We ran PBEsol ΔSCF on r²SCAN+rVV10 geometries on a surface Zn atom (bonded to 4 O; 1.3 Å below the adsorbate-free surface's top heavy atom; one of 3 alike) beside reacted AlEt3 (split into C4H10Al (on O) and C2H5 (on Zn)) on hydroxylated wurtzite ZnO(0001), with 5.6 bridging OH per nm² (coverage 0.92 per nm²) (remark: its lab check passed, but had no case like this; the slab has an unscreened polarization field; the slab's own field lowers the top's lines by roughly 0.2 eV against the substrate's; other products may be lower) and found that its Zn 2p3/2 relative binding energy (substrate line set to zero) is 0.33 eV.